First-principles data

With BLYP, we obtain for the MgCN2 (11-20) surface in R-3m, no. 166 (4.9 Å film) an ionization potential (IP) of 4.90 eV.
Calculations on the orthorhombic LiInS2 (100) surface (13.8 Å film) with HISS yield an ionization potential (IP) of 7.00 eV.
With HSE06@PBE, we obtain for the BiSeI (010) surface in Pnma, no. 62 (8.5 Å film) an ionization potential (IP) of 6.41 eV. In experiments on BiSeI (Pnma), the ionisation energy is 6.3 eV (approximate, BiOI contamination on sample surface).
Calculations on a (001)-oriented surface of valentinite (Sb2O3) (5.4 Å film) with DFT-PBEsol yield an ionization potential (IP) of 6.05 eV.
Calculations on a (010)-oriented surface of silver manganese chromium sulfide (Ag2MnCr2S6) in C2/m, no. 12 (10.2 Å film) with HLE16 yield an ionization potential (IP) of 6.55 eV.
With DFT-r2SCAN, we obtain for a (11-20)-oriented surface of actinium thallium selenide (AcTlSe2) in R-3m, no. 166 (4.5 Å film) an ionization potential (IP) of 4.80 eV.
With DFT-PBEsol, we obtain for the Sr2GeNAs (010) surface in P2_1/m, no. 11 (5.9 Å film) an ionization potential (IP) of 3.14 eV.
With HSE03, we obtain for a (001)-oriented surface of barium cadmium oxide (BaCdO2) in Pnma, no. 62 (11.9 Å film) an ionization potential (IP) of 5.89 eV.
With HISS, we obtain for a two-dimensional structure of Bi2Sb4S3Te6 in Cm, no. 8 (1 layer) (remark: doubtful) an ionization potential (IP) of 5.51 eV.
With DFT-HSE06, we obtain for the Ga5NAs4 (100) surface in Imm2, no. 44 (5.8 Å film) an ionization potential (IP) of 5.53 eV.
Calculations on the GaAlSSe2 (010) surface in Cc, no. 9 (23.0 Å film) with DFT-HSE06 yield an ionization potential (IP) of 6.59 eV.
With DFT-HSE06, we obtain for the (100) surface of MgH2OCl2 in Pnma (13.2 Å film) an ionization potential (IP) of 8.21 eV.
With DFT (LDA), we obtain for a (001)-oriented surface of rubidium manganese bromide (Rb3Mn2Br7) in I4/mmm, no. 139 (13.6 Å film) (remark: not the ground state) an ionization potential (IP) of 3.61 eV.
With DFT-r2SCAN, we obtain for the tetragonal Na3SbS4 (100) surface in P-42_1c, no. 114 (10.6 Å film) an ionization potential (IP) of 6.45 eV.
Calculations on the BaLaNO (100) surface in Pca2_1, no. 29 (11.1 Å film) with DFT-r2SCAN yield an ionization potential (IP) of 2.03 eV.
With DFT-PBEsol, we obtain for the MgCd4S3Se2 (11-20) surface in R3m, no. 160 (4.2 Å film) an ionization potential (IP) of 5.95 eV.